DFT results

crystal	space group	case	theory	remark	result
cobalt disilicide	I4/mcm	-	SevenNet-l3i5 (machine-learned potential)	-	highest zone-centre vibration of the computed cell 374.9 cm⁻¹
GeGaSbS	P3m1	-	rVV10	-	highest zone-centre vibration of the computed cell 269.6 cm⁻¹
MgCdS2	I-42d	-	DFT-HSE06	-	highest zone-centre vibration of the computed cell 345.8 cm⁻¹
Cs4Cu3AgPo4	I-42m	-	PET-MAD-S 1.6 (machine-learned potential)	-	highest zone-centre vibration of the computed cell 112.0 cm⁻¹
BaTaNbF6	P312	-	DFT-r2SCAN	-	highest zone-centre vibration of the computed cell 510.2 cm⁻¹; energy of mixing from BaTa2F6 and BaNb2F6 in the P-31m structure -2.578 meV/atom
zinc silicate	Cmc2₁	-	LC-ωPBE	-	highest zone-centre vibration of the computed cell 864.2 cm⁻¹
Na2AuCoO4	Cm	+1.5% biaxial strain in the (100) plane, other dimensions held	CHGNet 0.3.0+D3(BJ) (machine-learned potential)	doubtful: it relaxed to a cell whose proportions differ from the given one's by over 8%	highest zone-centre vibration of the computed cell 524.7 cm⁻¹; energy relative to the unstrained cell 1.688 meV/atom; mean in-plane stress, positive in tension 1.292 GPa
Ca5Mg3Si4	P-43m	-	DFT-r2SCAN	-	highest zone-centre vibration of the computed cell 291.1 cm⁻¹; energy of mixing from Mg2Si and Ca2Si in the Fm-3m structure 4.566 meV/atom
orthorhombic zinc tin nitride	Pna2₁	-	PET-MAD-S 1.6 (machine-learned potential)	-	highest zone-centre vibration of the computed cell 662.1 cm⁻¹
SrO	P4/nmm	-	DFT (LDA)	-	highest zone-centre vibration of the computed cell 432.2 cm⁻¹
Hg₂MgSe₂Te	I4̄m2	-	DFT-r2SCAN	-	highest zone-centre vibration of the computed cell 274.1 cm⁻¹
BeGeAs2	I-42d	-	DFT-PBEsol	-	highest zone-centre vibration of the computed cell 549.7 cm⁻¹
ordered CsSbS₀.₅Se₁.₅	P1	-	DFT-r2SCAN	-	highest zone-centre vibration of the computed cell 324.2 cm⁻¹
SrCa₂P₂ (strontium calcium phosphide)	P3̄m1	-	DFT-PBEsol	-	highest zone-centre vibration of the computed cell 267.5 cm⁻¹
Y₃N₂ (yttrium nitride)	C2/m	-	PET-OMat-S (machine-learned potential)	-	highest zone-centre vibration of the computed cell 445.4 cm⁻¹
AsP₃O₄F₄	P1	-	rVV10	-	highest zone-centre vibration of the computed cell 856.7 cm⁻¹; energy of mixing from AsOF and POF in the Cc structure -2.742 meV/atom
SrZn₂InSi (strontium zinc indium silicide)	C2	-	MACE-MPA-0 (machine-learned potential)	-	highest zone-centre vibration of the computed cell 288.9 cm⁻¹
ordered Rb₀.₅K₁.₅TlI₃	C2	-	DFT-r2SCAN	-	highest zone-centre vibration of the computed cell 117.2 cm⁻¹; energy of mixing from K2TlI3 and Rb2TlI3 in the Immm structure 0.830 meV/atom
LuAlSi₂O₇	C2	-	r2SCAN+D3(BJ)-ATM	-	highest zone-centre vibration of the computed cell 1026 cm⁻¹; energy of mixing from Lu2Si2O7 and Al2Si2O7 in the C2/m structure -4.589 meV/atom
arsenic dioxide	P2₁	-	rVV10	-	highest zone-centre vibration of the computed cell 752.2 cm⁻¹
Ti-Ru-Ir-Al compound TiRuIrAl	F4̄3m	-	PET-OMat-S (machine-learned potential)	-	highest zone-centre vibration of the computed cell 350.9 cm⁻¹
Ti₃S₂O₄	C2/m	-	vdW-DF2	-	highest zone-centre vibration of the computed cell 598.6 cm⁻¹
Cs₂NiPdCoS₄	C2/m	-	DFT-r2SCAN	-	highest zone-centre vibration of the computed cell 370.6 cm⁻¹; largest spin moment on one atom 1.077 μB; energy of mixing from Cs2Pd2CoS4 and Cs2Ni2CoS4 in the Fmmm structure -0.481 meV/atom
LaYPd₂O₅ (lanthanum yttrium palladium oxide)	Pm	-	DFT-r2SCAN	-	highest zone-centre vibration of the computed cell 602.7 cm⁻¹; energy of mixing from La2Pd2O5 and Y2Pd2O5 in the P42/m structure 9.300 meV/atom